HfO2 (Pca21), N on O's site, charge 0, spin 1/2, on the O site with 3 Hf at a mean 2.10 Å, about C1 symmetry, nucleus: Hf with 6 O at 2.04 to 2.23 Å and 1 N at 2.18 Å, 2.18 Å from the atom with the most spin by DFT-HSE06 (remark: the electron may be partly the host's own; the isotropic part lacks core polarization) => isotropic ¹⁷⁷Hf hyperfine coupling a -17.5 MHz, axial ¹⁷⁷Hf hyperfine coupling b (A∥ = a + 2b) -0.68 MHz